Q: What does hybrid DFT (HSE06) give for C on O's site next to Ta on Hf's site in monoclinic HfO2 (P21/c) (charge -2, spin 1/2, on the O site with 4 Hf at a mean 2.20 Å, about C1 symmetry, nucleus: Hf with 7 O at 2.05 to 2.27 Å, 3.4 Å from the atom with the most spin) (remark: hardly checked against measurements for such a metal; the isotropic part lacks core polarization)?
A: The A_iso(¹⁷⁷Hf) is 8.50 MHz and the ¹⁷⁷Hf anisotropic hyperfine parameter b (A∥ = a + 2b) is -0.28 MHz.